First-principles data

[rev-vdW-DF2] the reaction AlHCl* → AlCl* + H* on Al-terminated θ-CuAl2(001) (remark: this method puts whole depositions too far uphill): energy of reaction with all species adsorbed separately = 0.30 eV
[r2SCAN+rVV10] non-crystalline RuO2 skin on Ru(0001) carrying 3.8 OH groups per nm² (native oxide of ruthenium, modelled), reaction O-H* + Ru(tmm)(CO)3 → O-Ru(CO)3(tmm·H)* (Ru(tmm)(CO)3 = tricarbonyl(trimethylenemethane)ruthenium) at a full inhibitor layer of butanethiol (bound by BuSH + OH* → C4H9S* + H2O; 3.8 per nm²), less one molecule per cell,, 1.57 nm² cell (remark: not checked against measurements; its electronic state is in doubt; one patch of a glass that a learned potential made; the reference layer relaxed to a lower form): adsorbed-product state energy with respect to the isolated reactants = 0.85 eV
[RPBE//rev-vdW-DF2] dissociation of adsorbed SiH2Cl into adsorbed SiHCl and adsorbed H on the Ru/Si-terminated (110) surface of CsCl-type RuSi (remark: not checked against measurements): energy of reaction with all species adsorbed separately = 0.25 eV
[rev-vdW-DF2//r2SCAN+rVV10] Si(100)-(2×1), with one Cl on each dimer atom, reaction PH3 → PH2* + H* (opening one of the surface's Si-Si bonds), 1.18 nm² cell (remark: not checked against measurements): adsorbed-product state energy with respect to the isolated reactants = 0.43 eV
[rev-vdW-DF2] the reaction SiClI* → SiCl* + I* on Co/Si-terminated CoSi(100) (remark: not checked against measurements): energy of reaction with all species adsorbed separately = 0.07 eV
[r2SCAN+rVV10//rev-vdW-DF2] the reaction CoCl* → Co* + Cl* on Co(0001) (remark: this method puts whole depositions too far uphill): energy of reaction with all species adsorbed separately = -0.17 eV
[rev-vdW-DF2 on r2SCAN+rVV10 geometries] amorphous Al2O3, reaction Al-O + CH3OH → Al-OCH3 + H-O of one molecule with one Al-O bond, mean over 3 typical bonds (remark: the same calculation in r2SCAN+rVV10 missed its lab check on reaction energies; a learned potential made the glass; the search is unsure in glasses with a metal; many such bonds gave no path; at some sites the attacked bond doesn't fully break; at some sites it includes a lasting rearrangement of the glass): ΔEr with respect to the isolated gas molecule and the empty glass host (exothermic if < 0) = 3.39 eV
[rev-vdW-DF2] bond scission of adsorbed AlHCl2 that gives AlCl2* and H* on rhodium (111) (remark: this method puts whole depositions too far uphill): energy of reaction with all species adsorbed separately = -0.04 eV
[r2SCAN+rVV10] OH-terminated amorphous SiO2 (4.1 OH nm⁻²), reaction Ru(tmm)(CO)3 → Ru(tmm)(CO)2* + CO (Ru(tmm)(CO)3 = tricarbonyl(trimethylenemethane)ruthenium) at a full inhibitor layer of CF3COOH (bound by CF3COOH + OH* → C2O2F3* + H2O; 3.4 per nm²), 1.45 nm² cell (remark: not checked against measurements; one patch of a glass that a learned potential made; the separated products may be too high; the slab has a lower form): reaction energy between isolated reactants and isolated products = 1.63 eV
[r2SCAN+rVV10//rev-vdW-DF2] elementary step CH2CHC* → CHCHC* + H* on Si-terminated MoSi2(10-11) (hexagonal phase) (remark: not checked against measurements): energy of reaction with all species adsorbed separately = -0.36 eV
[r2SCAN+rVV10//rev-vdW-DF2] the reaction CH3CH2CH3* → CH3CH2CH2* + H* on Al/Ni-terminated NiAl(110) (remark: not checked against measurements): energy of reaction with all species adsorbed separately = 0.54 eV
[RPBE//rev-vdW-DF2] decomposition SiF3N(CH3)2* → SiF2N(CH3)2* + F* over Si-terminated IrSi(011), indexed with b < a < c (remark: not checked against measurements): energy of reaction with all species adsorbed separately = -1.54 eV
[RPBE//rev-vdW-DF2] reaction Cu(P(CH3)3)(acac)* → Cu(P(CH3)3)* + acac* on Cu(111), acac: acetylacetonate (remark: this method puts whole depositions too far uphill): energy of reaction with all species adsorbed separately = 0.07 eV
[rev-vdW-DF2 on r2SCAN+rVV10 geometries] GeO2 glass, reaction Ge-O + HF → Ge-F + H-O of one molecule with one Ge-O bond, at one 1.76 Å bond picked for a low transition state, with the attacked Ge bonded to 4 O, and the leaving O to 2 Ge at an angle of 110° to the bond (remark: the same calculation in r2SCAN+rVV10 missed its lab check on reaction energies; a learned potential made the glass; the attacked bond doesn't fully break): ΔEr with respect to the isolated gas molecule and the empty glass host (exothermic if < 0) = -0.50 eV
[optB88-vdW//rev-vdW-DF2] reaction Al(EtCp)(CH3)2* → Al(CH3)2* + (EtCp)* on Al/Ir-terminated IrAl(110) (remark: this method puts whole depositions too far uphill): energy of reaction with all species adsorbed separately = 0.05 eV
[RPBE//rev-vdW-DF2] the reaction SiN* → N* + Si* on Si-terminated NbSi2(10-12) (remark: not checked against measurements; the surface itself rearranges): energy of reaction with all species adsorbed separately = 0.34 eV